Computed values

monoclinic Ga8Te5Se3 (Pm) (Pm order with 19% unlike pairs) was studied in PBEsol+D3(BJ) (remark: doubtful: it includes the strain energy of another functional's geometry), where its energy relative to the Pm order with 36% unlike pairs equals -0.824 meV/atom.